DFT results

We ran SCAN on magnesium nickel oxide (MgNi4O8) in R-3m, #166 (remark: not the ground state) and found that its maximum spin magnetic moment on a single atom is 1.677 μB.
We ran DFT (LDA) on the (1 0 0) surface plane of barium calcium antimonide (BaCaSb) in P4/nmm, #129 (4.9 Å thin film) and found that its DOS near EF (about ±0.2 eV) is 1.622 states/eV per atom.
When Mg2Ac2Ge2IBr in P2/m is calculated with v2-sregTM, the theoretical band gap Eg is 0.95 eV.
We ran DFT-r2SCAN on the (1 0 0) surface plane of rubidium gadolinium telluride (RbGdTe4) in P4/nbm, #125 (6.8 Å thin film) (remark: doubtful: it includes the strain energy of another functional's geometry) and found that its surface energy γ is 0.34 J/m^2.
When a neutral vacancy on the O sublattice (site 2 of 2) in platinum nickel oxide (PtNi3O6) in R3, #146 (40-atom cell, μi = μi(pure element)) is calculated with DFT-r2SCAN, the formation energy is 2.73 eV.
When the Ti-Ta-Co-Al compound TiTaCo2Al4 in P4mm, #99 is calculated with DFT-HSE06, the theoretical band gap Eg is 0.00 eV.
When Mg incorporated on the Si sublattice in pyrite-type SiN2 (sublattice concentration 1/16) is calculated with DFT-r2SCAN, the lattice constant a is 4.468 Å, the doped-site bond distance d_avg, averaged over the 6 nearest neighbours is 2.040 Å and the relative change in volume per atom is 1.920 %.
We ran DFT-HSE06 on Cd incorporated on the vanadium sublattice (7-fold site) in vanadium selenide (V5Se4) in I4/m, #87 (sublattice concentration 1/15) (remark: doubtful: it includes the strain energy of another functional's geometry) and found that its ΔE_sub is 2.70 eV.
When a neutral vacancy on the S sublattice (site 1 of 2) in Cd5ZnS2Se4 in Cm, #8 (36-atom cell, μi = μi(pure element)) is calculated with DFT-HSE06 (remark: doubtful: it includes the strain energy of another functional's geometry), the formation energy is 3.00 eV.
When BaZrO3 (barium zirconate) in I4/mcm, #140 is calculated with optB88-vdW, the theoretical largest gap near EF is 3.140 eV and the theoretical E_LUMO − E_HOMO is 3.140 eV. Experiment gives BaZrO3 (cubic perovskite, Pm-3m) a band gap of 5.3 eV.
We ran r2SCAN+SOC on a neutral vacancy on the F sublattice in Ca5NbN4F2 in Amm2, #38 (36-atom cell, μi = μi(pure element)) (remark: doubtful: it includes the strain energy of another functional's geometry) and found that its formation energy is 5.58 eV.
When a neutral S vacancy (site 2 of 4) in Cd5ZnS4Te2 in P3m1 (36-atom cell, from the pure elements) is calculated with r2SCAN+SOC (remark: doubtful: it includes the strain energy of another functional's geometry), the formation energy is 3.02 eV.
We ran MACE-MPA-0 (machine-learned potential) on Ni incorporated on the Ir sublattice in Ir-In compound Ir3In7 in Im-3m, #229 (sublattice concentration 1/12) and found that its ΔE_sub is 0.16 eV.
We ran DFT (LDA) on Zr incorporated on the Nb sublattice in L12 NbRu3 (25% Zr-doped) and found that its DOS near EF (about ±0.4 eV) is 1.088 states/eV per atom.
When Hf2VPd9 in P4/mmm is calculated with DFT-r2SCAN, the DOS near EF (about ±0.4 eV) is 0.292 states/eV per atom, the degree of spin polarisation around EF is 53.45 % and the maximum spin magnetic moment on a single atom is 1.958 μB.
We ran MACE-MPA-0 (machine-learned potential) on the Hf-Ti-Au-Cu compound HfTiAuCu in P4mm, #99 and found that its G_Hill is 66.53 GPa, its E_VRH is 174.1 GPa, its elastic stiffness c11 is 208.6 GPa, its elastic stiffness c12 is 135.0 GPa, its elastic stiffness c13 is 117.1 GPa and its elastic stiffness c33 is 208.5 GPa.
We ran SOGGA on S incorporated on the P sublattice (8-fold site) in α-tungsten diphosphide (sublattice concentration 1/24) and found that its DOS near EF (about ±0.4 eV) is 0.326 states/eV per atom.
When Sn incorporated on the Cr sublattice in elpasolite K2NaCrF6 (sublattice concentration 1/4) is calculated with DFT-r2SCAN, the total spin moment ms of the cell is 10 μB and the maximum spin magnetic moment on a single atom is 2.547 μB.
We ran DFT-HSE06 on Al2NP in Pmc2_1, #26 and found that its theoretical minimum direct band gap is 1.502 eV and its reciprocal of the direction-averaged inverse hole effective mass is 0.436 m_e.
We ran DFT-PBEsol on a neutral Sb-on-S antisite defect (next to 1 Cu and 1 S) in Rb2Ba3Cu2Sb2S10 in C2/m, #12 (supercell of 38 atoms) (remark: doubtful: it relaxed to a cell whose proportions differ from the given one's by over 8%) and found that its total spin moment ms of the cell is 0.998 μB and its maximum spin magnetic moment on a single atom is 0.188 μB.
When a neutral B interstitial in TiNbZn4 in F-43m (24-atom cell, from the pure elements) is calculated with DFT-r2SCAN, the formation energy is 1.22 eV.
When the (1 1 0) surface plane of Pd-Cu-Zn-Al compound PdCuZnAl in F-43m, #216 (4.2 Å thin film) is calculated with BEEF-vdW (remark: doubtful: it includes the strain energy of another functional's geometry), the surface energy γ is 1.15 J/m^2.
We ran rev-vdW-DF2 on rubidium silver telluride (RbAg3Te2) in C2/m, #12 and found that its V/N is 35.6 Å³ per atom.
When Zr incorporated on the Hf sublattice (site 1 of 2) in hafnium titanium niobium silicide (Hf2TiNbSi8) in Pm, #6 (sublattice concentration 1/4) is calculated with DFT-r2SCAN, the ΔE_sub is -0.29 eV.